{"formula": "tetragonal Al5RuTi", "sg": "P4/mmm", "xc": "SCAN", "density of states within about 0.2 eV of the Fermi energy [states/eV per atom]": 0.377}
{"formula": "γ-AlTi", "sg": "P4/mmm", "case": "uniaxial [001] strain of -3%", "xc": "EAM (force field)", "lowest zone-centre optic mode frequency (negative when imaginary) [1/cm]": 293.7}